First-principles data

According to HSE06, magnesium cadmium zinc oxide (Mg₂CdZnO₄) (space group R3̄m) (5 GPa) has a calculated band gap of 3.6 eV.
According to BEEF-vdW, CoCu7 (space group Fmmm) has a calculated band gap of 0.0 eV.
According to LAK, indium aluminum phosphide (InAl₄P₅) (space group R3m) has a calculated band gap of 1.8 eV.
According to DD-r²SCANH, CsScCdI6 (space group P312) has a calculated band gap of 4.4 eV.
At the HSE06 level, magnesium zinc oxide (Mg₂ZnO₃) (space group P3̄m1) (at the lattice parameters of Mg₂CdO₃) shows a calculated band gap of 4.0 eV.
According to vdW-DF2, titanium carbide (Ti₄C₃) (space group Cmmm) has a calculated band gap of 0.0 eV.
According to HSE06+D3(BJ), PdNb₂S₄Te₂ (space group C2/m) has a calculated band gap of 0.0 eV.
At the AM05 level, Cu₃Al intermetallic (space group P6₃/mmc) shows a calculated band gap of 0.0 eV.
At the HSE06 level, Bi₃SbO₂S₄ (space group Cm) shows a calculated band gap of 2.0 eV.
According to HSE06, Ba₂ZnO₂Br₂ (space group C2/m) has a calculated band gap of 5.2 eV.
At the r2SCAN level, LaY2Sn (space group P4/mmm) shows a calculated band gap of 0.0 eV.
According to AM05, Ti₂Nb₂VFe intermetallic (space group C2/m) has a calculated band gap of 0.0 eV.
According to LDA+U, Hg₃Zn₂Se₂Te₃ (space group R3m) has a calculated band gap of 0.0 eV.
At the HISS+SOC level, rubidium gold hydride (Rb₂AuH₅) (space group I4mm) (+2.4% biaxial strain parallel to (001)) shows a calculated band gap of 2.9 eV.
According to RS-DDH, Mg4SiGeO8 (space group F-43m) has a calculated band gap of 7.4 eV.
At the r²SCAN+D3(BJ)-ATM level, LuTi₂Ga₄ intermetallic (space group I4/mmm) (uniaxially strained by +3.6% along [001]) shows a calculated band gap of 0.0 eV.
According to r²SCAN+D3(BJ), KClF6 (space group R-3) (+0.75% uniaxial strain along [11-20]) has a calculated band gap of 3.6 eV.
According to MS2, Nb₂Pd intermetallic (space group I4/mcm) has a calculated band gap of 0.0 eV.
At the r²SCAN+SOC level, lanthanum yttrium iron silicide (La₂YFe₃Si₆) (space group C2/m) (applied [100]–[010] shear of +2.25%) shows a calculated band gap of 0.0 eV.
According to mTASK, ZnHgSi₂O₆ (space group R3) has a calculated band gap of 3.1 eV.
At the HISS level, MgHgPb2As3P (space group P1) (on the lattice of MgHgSn2As3P) shows a calculated band gap of 0.3 eV.
According to HSE06, silver lithium strontium phosphide (Ag₂Li₂SrP₂) (space group R3̄m) has a calculated band gap of 0.9 eV.
According to LDA, Pb₄SnSe₂Te₃ (space group R3m) (-4.5% biaxial strain parallel to (0001)) has a calculated band gap of 0.0 eV.
At the HSE06 level, SnZrSe₃Te (space group P3m1) shows a calculated band gap of 0.0 eV.